Computed values

## orthorhombic AuAg4 (space group Immm)
SCAN+rVV10 results
E_form: -0.05 eV per atom

## rhombohedral Mg2Cd3S3Te2 (space group R3m), uniaxial strain ∥ [11-20]: +1.6%
PBEsol results
frequency of the lowest Γ-point optical mode (negative values denote imaginary frequencies): 23.18 cm-1

## CuZr3N4 (space group I4/mmm)
r2SCAN results
N(E) within ~0.2 eV of EF: 0.272 states/eV per atom

## double perovskite Ba2LuSbO6
r2SCAN results
volume per atom: 14.6 Å^3/atom

## orthorhombic Pd4Ni (space group Immm), keeping the Rh4Ni lattice
r2SCAN results
N(E) within ~0.2 eV of EF: 1.066 states/eV per atom
spin polarization around the Fermi energy: -66.21 %
maximum site-projected spin moment: 1.083 μ_B

## ScCuTe2 (space group P-421m)
r2SCAN+D3(BJ) results
conduction-band effective mass: 0.43 mₑ

## tetragonal Ti3MoCuNi (space group I4/mmm)
AM05 results
remark: doubtful: it includes the strain energy of another functional's geometry
E_mix (ref. Ti3MoCu2 and Ti3MoNi2, both P4/mmm): 3.126 meV atom⁻¹

## cubic KBaAs (space group F-43m), keeping the KBaP lattice
DD-r2SCANH results
calculated minimum direct band gap: 2.262 eV

## hexagonal CaCu3B2 (space group P6/mmm)
HSE06 results
N(E) within ~0.2 eV of EF: 0.461 states/eV per atom

## triclinic GePb2Si2C4Sn (space group P1), uniaxial strain ∥ [001]: +0.5%
OFR2 results
volume per atom: 16.2 Å^3/atom

## SrLaPt2Zn2 (space group P-3m1)
BLYP results
remark: doubtful
N(E) within ~0.2 eV of EF: 0.632 states/eV per atom

## rhombohedral In2Al5As7 (space group R3m)
PBEsol results
frequency of the lowest Γ-point optical mode (negative values denote imaginary frequencies): 29.83 cm-1